Computed values

With DFT (r2SCAN), we obtain for a Zn atom (bonded to 4 O; 3.17 Å from the defect) at an O vacancy holding one H (charge -1; as H on metal; the missing O was bonded to 1 In and 2 Zn; nearest metals Zn at 1.8 Å, Zn at 2.0 Å, In at 2.1 Å, In at 3.3 Å and Ga at 3.4 Å) in In-Ga-Zn oxide (amorphous, 3:1:2 metal atomic ratio) (remark: such values missed their lab check; a learned potential made the glass; it may ionize in a larger cell; metals trap two of the electrons, and in HSE06 such forms are almost never as stable as charge +1) a C_Q(⁶⁷Zn) of -30.6 MHz and an asymmetry parameter of the nuclear quadrupole interaction of 0.67. With HSE06 on r2SCAN geometries, we obtain for a Zn atom (neighbours O at 1.90, 1.96, 1.96 and 2.01 Å; nearest metal Zn at 2.59 Å; 3.76 Å from the defect) at an O vacancy (charge +2; the missing O was bonded to 1 Ga and 2 Zn; nearest metals Ga at 2.4 Å, Zn at 2.7 Å, Zn at 2.7 Å, Zn at 2.7 Å and Zn at 2.8 Å) in a-Ga-Zn-O (cation ratio Ga:Zn = 1:5) (remark: such values missed their lab check; a learned potential made the glass; the sign means little, as η is near 1) a C_Q(⁶⁷Zn) of -17.8 MHz and an asymmetry parameter of the nuclear quadrupole interaction of 0.88. Calculations on a Zn atom (bonded to 5 O at 1.94 to 2.35 Å) in In-Ga-Zn oxide (amorphous, 1:2:1 metal atomic ratio) (defect-free, quenched sample 8) with DFT (r2SCAN) (remark: such values missed their lab check; a learned potential made the glass) yield a C_Q(⁶⁷Zn) of 23.9 MHz and an asymmetry parameter of the nuclear quadrupole interaction of 0.86. With DFT (r2SCAN), we obtain for a Zn atom (bonded to 4 O at 1.96 to 2.07 Å) in a-In-Zn-O (cation ratio In:Zn = 1:5) (defect-free, quenched sample 3) (remark: such values missed their lab check; a learned potential made the glass) a C_Q(⁶⁷Zn) of 27.0 MHz and an asymmetry parameter of the nuclear quadrupole interaction of 0.25.